First-principles data

r2SCAN on HSE06 geometries run on monoclinic ZrO2, complex formed by F substituting for O and Y substituting for Zr, charge -1, spin 1/2, on the O site with 3 Zr at a mean 2.09 Å, about C1 symmetry, nucleus: Zr with 7 O at 2.05 to 2.29 Å, 5.71 Å from the atom with the most spin (remark: not checked against measurements) finished: ⁹¹Zr quadrupole coupling constant CQ = -24.5 MHz
DD-PBE0 on HSE06 geometries run on HfZrO4 (Pc), Al on Hf's site next to interstitial H, polar orthorhombic phase, Hf and Zr in alternate (001) planes, charge -1, spin 1/2, about C1 symmetry, nucleus: Zr with 7 O at 2.07 to 2.25 Å, 3.54 Å from the atom with the most spin (remark: not checked against measurements; this charge is never the stable one) finished: ⁹¹Zr quadrupole coupling constant CQ = -25.6 MHz